Calculated properties

2H-MoTe2 [P6_3/mmc], Rh replacing Mo / HSE06 / E_ZPL (hole capture, initial charge -1): 0.71 eV
tetragonal ordered In0.5Al0.5P [P-4m2], Ba replacing Al / DD-RSH-CAM (remark: this method missed its lab check on levels) / ZPL of the conduction-band-to-defect transition (initial charge state 0): 1.60 eV / relaxation energy E_rel (electron capture, initial charge 0): 0.34 eV / average vibrational quantum for electron capture by a centre of charge 0: 23 meV / classical energy barrier to non-radiative electron capture by the defect in charge state 0: 1.18 eV / luminescence peak if a centre of charge 0 captures an electron radiatively: 1.26 eV / emission linewidth at 300 K for electron capture by the 0 charge state: 0.32 eV
inverse spinel Zn2SnO4 [P4_122], Be replacing Zn, lattice site of multiplicity 4 and Wyckoff letter a, bonded to 6 O, bond lengths averaging 2.13 Å / r2SCAN with HSE06 band edges + a polaron self-interaction correction / ZPL of the conduction-band-to-defect transition (initial charge state +1): 2.62 eV / relaxation energy E_rel (electron capture, initial charge +1): 0.86 eV / average vibrational quantum for electron capture by a centre of charge +1: 54 meV / lower limit of the Huang-Rhys parameter for electron capture at q = +1: 15.9 / classical energy barrier to non-radiative electron capture by the defect in charge state +1: 0.91 eV / emission linewidth at 300 K for electron capture by the +1 charge state: 0.57 eV
monoclinic ordered Ga0.125Al0.875N [Cm], B replacing Al, ordered compound, not a random alloy, Wyckoff site 4b, 4 × N at d_avg = 1.89 Å / r2SCAN with HSE06 band edges + a polaron self-interaction correction / ZPL of the conduction-band-to-defect transition (initial charge state +1): 4.40 eV / relaxation energy E_rel (electron capture, initial charge +1): 1.26 eV / average vibrational quantum for electron capture by a centre of charge +1: 61 meV / lower limit of the Huang-Rhys parameter for electron capture at q = +1: 20.8 / classical energy barrier to non-radiative electron capture by the defect in charge state +1: 1.96 eV / emission linewidth at 300 K for electron capture by the +1 charge state: 0.72 eV
alpha-Bi2Se3, vanadium replacing Bi / HSE06 (remark: this method missed its lab check on levels) / E_ZPL (hole capture, initial charge -1): 0.55 eV / relaxation energy for hole capture in charge state -1: 0.29 eV / mean phonon energy ħω for hole capture at q = -1: 18 meV / lower bound on the Huang–Rhys factor S for hole capture in charge state -1: 16.3 / classical energy barrier for hole capture by multiphonon emission at charge -1: 0.06 eV
cubic ordered AlSb0.125As0.875 [F-43m], Ti interstitial, ordered alloy / r2SCAN with HSE06 band edges (remark: a lower state may be missing) / ZPL of the conduction-band-to-defect transition (initial charge state +2): 1.09 eV / relaxation energy E_rel (electron capture, initial charge +2): 0.11 eV / emission linewidth at 300 K for electron capture by the +2 charge state: 0.18 eV
ordered Hf0.5Zr0.5O2 [P-1], Re replacing Hf, ordered alloy / DD-RSH-CAM / E_ZPL (hole capture, initial charge 0): 3.35 eV / relaxation energy for hole capture in charge state 0: 1.44 eV / mean phonon energy ħω for hole capture at q = 0: 60 meV / lower bound on the Huang–Rhys factor S for hole capture in charge state 0: 23.9 / classical energy barrier for hole capture by multiphonon emission at charge 0: 0.63 eV / free-to-bound emission peak (radiative hole capture, initial q = 0): 1.90 eV
CuAu-ordered GaAlAs2 [P-4m2], interstitial B, an ordered alloy / DD-RSH-CAM (remark: a lower state may be missing; a charge may not be stable; this method missed its lab check on levels) / E_ZPL (hole capture, initial charge 0): 1.35 eV / relaxation energy for hole capture in charge state 0: 0.84 eV
cadmoselite (CdSe), Bi replacing Se / r2SCAN+rVV10 with HSE06 band edges (remark: this method missed its lab check on levels) / E_ZPL (hole capture, initial charge -1): 1.08 eV / relaxation energy for hole capture in charge state -1: 0.27 eV / mean phonon energy ħω for hole capture at q = -1: 16 meV / lower bound on the Huang–Rhys factor S for hole capture in charge state -1: 17.5 / classical energy barrier for hole capture by multiphonon emission at charge -1: 0.60 eV / emission linewidth at 300 K for hole capture by the -1 charge state: 0.28 eV
rhombohedral perovskite LaAlO3, Si interstitial / r2SCAN with HSE06 band edges (remark: a lower state may be missing; an unsure finite-size correction; a charge may not be stable) / E_ZPL (hole capture, initial charge +3): 3.11 eV / relaxation energy for hole capture in charge state +3: 1.92 eV / mean phonon energy ħω for hole capture at q = +3: 49 meV / classical energy barrier for hole capture by multiphonon emission at charge +3: 0.18 eV / emission linewidth at 300 K for hole capture by the +3 charge state: 0.84 eV
α-Ga2O3, Li replacing Ga / r2SCAN with HSE06 band edges + a polaron self-interaction correction / ZPL of the conduction-band-to-defect transition (initial charge state -1): 2.97 eV / relaxation energy E_rel (electron capture, initial charge -1): 1.21 eV / average vibrational quantum for electron capture by a centre of charge -1: 56 meV / lower limit of the Huang-Rhys parameter for electron capture at q = -1: 21.5 / classical energy barrier to non-radiative electron capture by the defect in charge state -1: 0.64 eV / emission linewidth at 300 K for electron capture by the -1 charge state: 0.69 eV
Ga3AlP4 [P-43m], Ru on Al's site, an ordered alloy / DD-RSH-CAM / ZPL of the conduction-band-to-defect transition (initial charge state +1): 1.29 eV / relaxation energy E_rel (electron capture, initial charge +1): 0.23 eV / average vibrational quantum for electron capture by a centre of charge +1: 32 meV / lower limit of the Huang-Rhys parameter for electron capture at q = +1: 7.3 / classical energy barrier to non-radiative electron capture by the defect in charge state +1: 1.18 eV / luminescence peak if a centre of charge +1 captures an electron radiatively: 1.05 eV
zircon-type ZrSiO4, Re replacing Zr / HSE06 / ZPL of the conduction-band-to-defect transition (initial charge state +1): 3.40 eV / relaxation energy E_rel (electron capture, initial charge +1): 1.89 eV / average vibrational quantum for electron capture by a centre of charge +1: 69 meV / lower limit of the Huang-Rhys parameter for electron capture at q = +1: 27.5 / classical energy barrier to non-radiative electron capture by the defect in charge state +1: 0.30 eV / luminescence peak if a centre of charge +1 captures an electron radiatively: 1.51 eV
InAl3As4 [P-43m], Na on Al's site, an ordered alloy / HSE06 (remark: not converged with the cell's size) / ZPL of the conduction-band-to-defect transition (initial charge state -1): 1.32 eV / relaxation energy E_rel (electron capture, initial charge -1): 0.32 eV / average vibrational quantum for electron capture by a centre of charge -1: 26 meV / lower limit of the Huang-Rhys parameter for electron capture at q = -1: 12.1 / classical energy barrier to non-radiative electron capture by the defect in charge state -1: 0.78 eV / luminescence peak if a centre of charge -1 captures an electron radiatively: 1.00 eV
cubic ordered ZnSe0.25S0.75 [P-43m], Bi replacing S, ordered alloy / HSE06 (remark: not checked against measurements) / E_ZPL (hole capture, initial charge -1): 1.63 eV / relaxation energy for hole capture in charge state -1: 0.43 eV / mean phonon energy ħω for hole capture at q = -1: 25 meV / lower bound on the Huang–Rhys factor S for hole capture in charge state -1: 17.6 / classical energy barrier for hole capture by multiphonon emission at charge -1: 0.82 eV / free-to-bound emission peak (radiative hole capture, initial q = -1): 1.19 eV
cubic ordered In0.25Al0.75P [P-43m], N interstitial, ordered alloy / DD-RSH-CAM (remark: a lower state may be missing; this method missed its lab check on levels) / E_ZPL (hole capture, initial charge -1): 1.45 eV / relaxation energy for hole capture in charge state -1: 0.59 eV / mean phonon energy ħω for hole capture at q = -1: 49 meV / lower bound on the Huang–Rhys factor S for hole capture in charge state -1: 11.9 / classical energy barrier for hole capture by multiphonon emission at charge -1: 0.32 eV / free-to-bound emission peak (radiative hole capture, initial q = -1): 0.86 eV
monoclinic yttrium aluminum nitride YAl3N4 [Cm], Pd replacing Al, alloy with ordered site occupancy, 2a crystallographic site with 4 adjacent nitrogen atoms, 1.95 Å away on average / DD-RSH-CAM / ZPL of the conduction-band-to-defect transition (initial charge state 0): 2.33 eV / relaxation energy E_rel (electron capture, initial charge 0): 0.68 eV / average vibrational quantum for electron capture by a centre of charge 0: 75 meV / lower limit of the Huang-Rhys parameter for electron capture at q = 0: 9.2 / classical energy barrier to non-radiative electron capture by the defect in charge state 0: 0.99 eV / luminescence peak if a centre of charge 0 captures an electron radiatively: 1.65 eV
cubic ordered Ga0.25Al0.75P [P-43m], Nb replacing Ga, ordered alloy / DD-RSH-CAM / ZPL of the conduction-band-to-defect transition (initial charge state +1): 1.51 eV / relaxation energy E_rel (electron capture, initial charge +1): 0.16 eV / average vibrational quantum for electron capture by a centre of charge +1: 46 meV / lower limit of the Huang-Rhys parameter for electron capture at q = +1: 3.5 / classical energy barrier to non-radiative electron capture by the defect in charge state +1: 2.81 eV / luminescence peak if a centre of charge +1 captures an electron radiatively: 1.35 eV
monoclinic As2Se3 [P21/c], interstitial Co / HSE06 (remark: a lower state may be missing; this method missed its lab check on levels) / ZPL of the conduction-band-to-defect transition (initial charge state +2): 1.48 eV / relaxation energy E_rel (electron capture, initial charge +2): 0.12 eV / average vibrational quantum for electron capture by a centre of charge +2: 19 meV / lower limit of the Huang-Rhys parameter for electron capture at q = +2: 6.3 / classical energy barrier to non-radiative electron capture by the defect in charge state +2: 3.91 eV / luminescence peak if a centre of charge +2 captures an electron radiatively: 1.36 eV
monoclinic ordered Sc0.125Al0.875N [Cm], K replacing Sc, ordered alloy / DD-RSH-CAM / ZPL of the conduction-band-to-defect transition (initial charge state -1): 2.92 eV / relaxation energy E_rel (electron capture, initial charge -1): 0.96 eV / average vibrational quantum for electron capture by a centre of charge -1: 72 meV / lower limit of the Huang-Rhys parameter for electron capture at q = -1: 13.2 / classical energy barrier to non-radiative electron capture by the defect in charge state -1: 1.01 eV / luminescence peak if a centre of charge -1 captures an electron radiatively: 1.97 eV
ceria (CeO2), Pd interstitial / r2SCAN with HSE06 band edges (remark: a lower state may be missing) / E_ZPL (hole capture, initial charge +1): 2.13 eV / relaxation energy for hole capture in charge state +1: 0.83 eV / mean phonon energy ħω for hole capture at q = +1: 44 meV / lower bound on the Huang–Rhys factor S for hole capture in charge state +1: 18.6 / classical energy barrier for hole capture by multiphonon emission at charge +1: 0.51 eV / emission linewidth at 300 K for hole capture by the +1 charge state: 0.54 eV
tetragonal ordered AlSb0.5As0.5 [P-4m2], Sn replacing Sb, ordered alloy / r2SCAN+rVV10 with HSE06 band edges (remark: this method missed its lab check on levels) / ZPL of the conduction-band-to-defect transition (initial charge state 0): 0.70 eV / relaxation energy E_rel (electron capture, initial charge 0): 0.24 eV / average vibrational quantum for electron capture by a centre of charge 0: 36 meV / lower limit of the Huang-Rhys parameter for electron capture at q = 0: 6.7 / classical energy barrier to non-radiative electron capture by the defect in charge state 0: 0.22 eV / emission linewidth at 300 K for electron capture by the 0 charge state: 0.28 eV
rhombohedral Bi2Te3, W replacing Bi / HSE06 (remark: this method missed its lab check on levels) / ZPL of the conduction-band-to-defect transition (initial charge state +1): 0.69 eV / relaxation energy E_rel (electron capture, initial charge +1): 0.11 eV / luminescence peak if a centre of charge +1 captures an electron radiatively: 0.58 eV / emission linewidth at 300 K for electron capture by the +1 charge state: 0.18 eV
tetragonal ordered Ga0.5Al0.5Sb [P-4m2], Ti replacing Ga, ordered alloy / DD-RSH-CAM (remark: this method missed its lab check on levels) / E_ZPL (hole capture, initial charge -1): 0.59 eV / relaxation energy for hole capture in charge state -1: 0.09 eV / free-to-bound emission peak (radiative hole capture, initial q = -1): 0.51 eV / emission linewidth at 300 K for hole capture by the -1 charge state: 0.16 eV